When N on O's site next to Si on Zr's site in monoclinic ZrO2 in P21/c (charge +2, spin 1/2, on the O site with 3 Zr at a mean 2.09 Å, about C1 symmetry, nucleus: O with 3 Zr at 2.05 to 2.15 Å, 2.69 Å from the atom with the most spin) is calculated with PBEsol on HSE06 geometries, the isotropic ¹⁷O hyperfine coupling a is -2.98 MHz, the axial ¹⁷O hyperfine coupling b (A∥ = a + 2b) is -2.37 MHz and the net spin on the atom (in its Voronoi cell) is 0.014 electrons. We ran r2SCAN on HSE06 geometries on a S–Ta defect pair (SO–TaHf) in m-HfO₂ (charge -1, spin 1, on the O site with 3 Hf at a mean 2.08 Å, about C1 symmetry, nucleus: O with 3 Hf at 2.12 to 2.24 Å and 1 Ta at 2.24 Å, 2.24 Å from the atom with the most spin) (remark: in a test radical the isotropic part was over 25% off the all-electron value) and found that its isotropic ¹⁷O hyperfine coupling a is -2.10 MHz and its axial ¹⁷O hyperfine coupling b (A∥ = a + 2b) is -1.81 MHz. When a Ga–N defect pair (GaHf–NO) in ordered Hf₀.₅Zr₀.₅O₂ in Pc, #7 (polar orthorhombic phase, Hf and Zr in alternate (001) planes, charge +1, spin 1/2, on the O site with 2 Hf and 1 Zr at a mean 2.11 Å, about C1 symmetry, nucleus: O with 1 N at 1.38 Å, 1 Hf at 2.14 Å and 1 Zr at 2.31 Å, 1.38 Å from the atom with the most spin) is calculated with DD-PBE0 on HSE06 geometries, the isotropic ¹⁷O hyperfine coupling a is -9.08 MHz, the axial ¹⁷O hyperfine coupling b (A∥ = a + 2b) is -23.2 MHz, the quadrupole coupling eQVzz/h of ¹⁷O is -11.8 MHz and the net spin on the atom (in its Voronoi cell) is 0.126 electrons. We ran PBEsol on HSE06 geometries on a Zr–H defect pair (Zr_Al–Hᵢ) in corundum (Al₂O₃) (charge +1, spin 1/2, about C1 symmetry, nucleus: O with 1 H at 1.59 Å and 4 Al at 1.90 to 2.04 Å, 1.59 Å from the atom with the most spin) (remark: this charge is never the stable one) and found that its isotropic ¹⁷O hyperfine coupling a is -75.1 MHz, its axial ¹⁷O hyperfine coupling b (A∥ = a + 2b) is -24.8 MHz, its quadrupole coupling eQVzz/h of ¹⁷O is 1.57 MHz and its net spin on the atom (in its Voronoi cell) is 0.150 electrons. We ran PBEsol on HSE06 geometries on a Zr–F defect pair (Zr_In–Fᵢ) in c-In₂O₃ (charge +1, spin 1/2, on the In site with 6 O at a mean 2.19 Å, about C1 symmetry, nucleus: O with 2 In at 2.13 to 2.33 Å, 1 Zr at 2.14 Å and 1 F at 2.23 Å, with the most spin) (remark: a lower, rearranged state exists) and found that its isotropic ¹⁷O hyperfine coupling a is -30.0 MHz, its axial ¹⁷O hyperfine coupling b (A∥ = a + 2b) is -94.8 MHz, its quadrupole coupling eQVzz/h of ¹⁷O is -8.07 MHz and its net spin on the atom (in its Voronoi cell) is 0.629 electrons. We ran r2SCAN on HSE06 geometries on Tc on Ti's site in rutile TiO2 in P42/mnm (charge -1, spin 1, about D2h symmetry, nucleus: O with 2 Ti at 1.87 to 1.94 Å and 1 Tc at 2.05 Å, 2.05 Å from the atom with the most spin, mean of 4 alike) (remark: in a test radical the isotropic part was over 25% off the all-electron value) and found that its isotropic ¹⁷O hyperfine coupling a is -2.83 MHz and its axial ¹⁷O hyperfine coupling b (A∥ = a + 2b) is -2.51 MHz. We ran r2SCAN on HSE06 geometries on a Fe–Zn defect pair (FeGa–ZnGa) in beta-Ga₂O₃ in C2/m, #12 (charge +1, spin 3/2, on the Ga site with 4 O at a mean 1.84 Å and the Ga site with 6 O at a mean 2.00 Å, about C1 symmetry, nucleus: O with 1 Fe at 1.72 Å, 1 Zn at 2.07 Å and 1 Ga at 2.10 Å, 1.72 Å from the atom with the most spin) (remark: the ground state is unsure; in a test radical the isotropic part was over 25% off the all-electron value) and found that its isotropic ¹⁷O hyperfine coupling a is -15.5 MHz and its axial ¹⁷O hyperfine coupling b (A∥ = a + 2b) is 11.5 MHz. When a N–vacancy defect pair (NO–VMg) in magnesium oxide (MgO) (charge -1, spin 1, about C2v symmetry, nucleus: O with 6 Mg at 2.09 to 2.15 Å, 2.97 Å from the atom with the most spin, mean of 4 alike) is calculated with PBEsol on HSE06 geometries, the isotropic ¹⁷O hyperfine coupling a is -1.72 MHz, the axial ¹⁷O hyperfine coupling b (A∥ = a + 2b) is -3.09 MHz, the quadrupole coupling eQVzz/h of ¹⁷O is 0.49 MHz and the net spin on the atom (in its Voronoi cell) is 0.035 electrons. We ran PBEsol on HSE06 geometries on P on Si's site next to interstitial H in HfSiO4 in I41/amd (charge -1, spin 1/2, about C1 symmetry, nucleus: O with 1 Si at 1.63 Å and 2 Hf at 2.12 to 2.27 Å, 3.17 Å from the atom with the most spin) (remark: this charge is never the stable one) and found that its isotropic ¹⁷O hyperfine coupling a is -19.7 MHz, its axial ¹⁷O hyperfine coupling b (A∥ = a + 2b) is -3.00 MHz and its net spin on the atom (in its Voronoi cell) is 0.030 electrons.